Simulation summary

Formula  Space group  System  Method  Remark  Result
orthorhombic O6 Pb1 Sr1 Ti2  Pmm2  sheared by +1.5% between the [001] and [100] axes  r2SCAN meta-GGA  doubtful  electron effective mass 0.76 m_0
MgCoO2  R-3m  at 2 GPa  r2SCAN meta-GGA  -  largest local spin magnetic moment μ_spin 2.567 μ_B
cubic Ge1 Os1  P2₁3  ε_biax = -0.8% in the (111) plane  DFT (PBE)  -  strain energy 2.379 meV/atom; mean in-plane stress (negative in compression) -3.186 GPa
WS2  -  sheet  HSE06@PBE  -  electron affinity 3.38 eV